First-principles data

[r²SCAN] 8H-silicon carbide: conduction-band Fröhlich electron–phonon coupling constant = 0.351, electron polaron binding energy E_p = 43 meV, conduction-band polaron mass = 0.46 m0, Fröhlich polaron coupling constant for holes = 0.642, polaron binding energy E_p (holes) = 78 meV, effective mass of the hole polaron = 1.6 m0